Simulation summary

formula	case	functional	remark	infrared intensity (per cell, field normal to the surface) [km/mol]
Si(001)-(2×1) slab with the remaining surface sites passivated by hydrogen	band of the Si-Cl stretch of Cl bonded to Si (2 modes per cell) at the reacting site after the step SiH2Cl2(g) → SiH2Cl* + Cl* (at the two atoms of one dimer (bare Si and bare Ge)), cell area 2.4 nm²	DFT-PBEsol	not checked against measurements; the product may have lower forms	53
amorphous SiO₂ surface with 4.1 OH groups per nm²	band of the antisymmetric deformation of SiH3 bonded to O (2 modes per cell) at the reacting site before the step O-H* + O-SiH3* → (O)2SiH2* + H2 (earlier: SiH3(NiPr2) binds at O-H and loses NiPr2 as HNiPr2), cell area 1.5 nm²	r2SCAN+rVV10	not checked against measurements; one small patch, and a learned potential made the glass	12